r2SCAN+rVV10 with HSE06 band edges gives a Cs-on-Hg antisite defect (CsHg) in cesium lithium mercury sulfide CsLiHgS₂ in Cmme, No. 67 an unpaired-spin count for q = +1 of 0.00, an unpaired-spin count for q = 0 of 1 and an unpaired-spin count for q = -1 of 0.00. DFT-r2SCAN predicts that the (0001) face of SrGa₂Sb₂O₇ in R32, No. 155 (top layer half a layer of Sr, then 3 O) has an out-of-plane displacement of outer strontium atoms (positive away from the slab centre) of -0.62 Å. r2SCAN with HSE06 band edges predicts that V vacancy in ScVO4 in Cmcm (in the growth that favours it most) (remark: further charges may be stable) has a charge-state -3 formation energy (EF at the VB maximum) of 15.21 eV, a charge-state -4 formation energy (EF at the VB maximum) of 20.71 eV and a charge-state -5 formation energy (EF at the VB maximum) of 24.69 eV. DFT-HSE06 predicts that a Ca substitutional on Al neighboring a Be substitutional on Al (CaAl–BeAl) in aluminum nitride AlN (remark: the host may rearrange around Be_Al–Ca_Al(+2); the host may rearrange around Be_Al–Ca_Al(+1)) has a (+2/+1) level relative to the valence band maximum of 0.08 eV and a (+2/+1) level's depth below the conduction band minimum of 5.51 eV. r2SCAN+rVV10 gives the (110) face of KF·2H₂O in Pmc2₁, No. 26 (top layer H, then 2 O) a surface energy of 0.26 J/m². DFT-r2SCAN predicts that the (10-11) face of Tl in P6₃/mmc, No. 194 (top layer Tl, then Tl) has a mean in-plane tensile surface stress of 0.9 N/m. DFT-r2SCAN predicts that a Zn substitutional on Ga neighboring a N substitutional on As (ZnGa–NAs) in gallium arsenide GaAs has a binding energy (positive = bound) for N_As⁰ + Zn_Ga⁻¹ -> (N_As–Zn_Ga)⁻¹ of 0.23 eV. DFT-HSE06 gives the (010) surface of ErMoB4 in Pbam (ending in B over B and Er, from the bulk band edges) (remark: 4f levels left out) an ionisation energy of 4.76 eV. DFT-r2SCAN gives a random alloy of Cu2SiSe0.312S2.688 in Cc a heat of mixing of 3.2 meV/atom, an interaction parameter Ω of 0.069 eV per shared site, a density of 4.15 g/cm^3 and a relative volume of mixing ΔV_mix/V_Vegard of 0.0 %. r2SCAN with HSE06 band edges predicts that a Sr-on-Cu antisite defect (SrCu) in strontium copper scandium sulfide SrCuScS₃ in Cmcm, No. 63 has a (+1/0) level relative to the valence band maximum of 1.85 eV and a (+1/0) level's depth below the conduction band minimum of 0.03 eV. DFT-r2SCAN predicts that the (112) face of D022 NbAl₃ in I4/mmm, No. 139 (top layer NbAl₃, then NbAl₃) has a surface energy of 1.82 J/m². r2SCAN with HSE06 band edges gives Ba vacancy in BaHfSi3O9 in P-6c2 (in the growth that favours it most) (remark: further charges may be stable) a ΔHf (EF = E_VBM + Eg/2) of 0.93 eV. r2SCAN+rVV10 with HSE06 band edges predicts that a native Se interstitial (Seᵢ) in Cd₃SeS₂ in Fdd2, No. 43 (in the growth limit that most favours this defect) has a ΔHf (EF = E_VBM + Eg/2) of 1.70 eV. r2SCAN+rVV10 with HSE06 band edges gives Mg on Li's site in Cs2LiScCl6 in R-3m (in the growth that favours it most) (remark: further charges may be stable) a ΔHf (EF = E_VBM + Eg/2) of -1.57 eV. DFT-r2SCAN gives the (001) face of NbSn₂ intermetallic in Fddd, No. 70 (top layer half a layer of Sn, then Sn) an E_vac − EF of 4.34 eV. r2SCAN with HSE06 band edges gives a Mg substitutional on Sc (MgSc) in MgAgAs-type ScAuSn a (0/-1) level relative to the valence band maximum of 0.03 eV and a (0/-1) level's depth below the conduction band minimum of 0.28 eV. r2SCAN with HSE06 band edges gives a native Mg interstitial (Mgᵢ) in Mg₃TeO₆ in R-3, No. 148 (in the growth limit that most favours this defect) (remark: further charges may be stable) a charge-state +2 formation energy (EF at the VB maximum) of -2.70 eV, a charge-state +1 formation energy (EF at the VB maximum) of 1.46 eV and a charge-state 0 formation energy (EF at the VB maximum) of 5.62 eV. r2SCAN+rVV10 predicts that a random substitutional alloy of Hg₀.₁₁₄Zn₀.₈₈₆Te in F-43m, No. 216 has a volume of 28.8 Å³/atom. DFT-r2SCAN gives the (110) face of zirconium sulfide Zr₉S₂ in I4₁/amd, No. 141 (top layer 2 Zr, then 2 Zr) an out-of-plane displacement of outer zirconium atoms (positive away from the slab centre) of -0.31 Å. r2SCAN+U predicts that the (10-2) face of angelellite (Fe₄O₃(AsO₄)₂) in P-1, No. 2 (top layer O, then O, from the bulk band edges) has an ionisation energy of 7.43 eV. DFT-r2SCAN predicts that the (10-11) face of alpha-Cr₅Al₈ (top layer Al, then 2 Cr) has an E_vac − EF of 4.34 eV. DFT-r2SCAN predicts that the (100) face of Sc₈CoNi₂ intermetallic in C2/m, No. 12 (top layer Sc, then Ni, Sc and Sc) has an E_vac − EF of 2.99 eV. r2SCAN with HSE06 band edges gives a La substitutional on Ca (LaCa) in Ca(SCN)₂ in C2/c, No. 15 (chemical potentials set by the host's decomposition products) (remark: further charges may be stable) a charge-state +1 formation energy (EF at the VB maximum) of -1.25 eV, a charge-state 0 formation energy (EF at the VB maximum) of 2.23 eV, a charge-state -1 formation energy (EF at the VB maximum) of 5.57 eV and a charge-state -2 formation energy (EF at the VB maximum) of 10.62 eV. r2SCAN+rVV10 with HSE06 band edges predicts that a native Sb interstitial (Sbᵢ) in orthorhombic Sb₂S₃ has a (+3/+1) level relative to the valence band maximum of 0.91 eV, a (+3/+1) level's depth below the conduction band minimum of 0.92 eV, a (+1/-1) level relative to the valence band maximum of 1.31 eV and a (+1/-1) level's depth below the conduction band minimum of 0.52 eV.